Calculated properties

rock-salt ZnS (space group Fm-3m) by r²SCAN => G_Hill 54.23 GPa, aggregate Young's modulus Y (VRH) 137.4 GPa, single-crystal elastic constant C11 155.5 GPa, single-crystal elastic constant C12 69.91 GPa, single-crystal elastic constant C44 63.53 GPa, Poisson's ratio (Voigt–Reuss–Hill average) 0.267; vs experiment: ZnS (F-43m): Young's modulus = 74.5 GPa (Cleartran grade); ZnS (phase not stated): Poisson's ratio = 0.29 (FLIR grade); ZnS (sphalerite, F-43m): shear modulus = 32.3 GPa (isotropic polycrystalline average)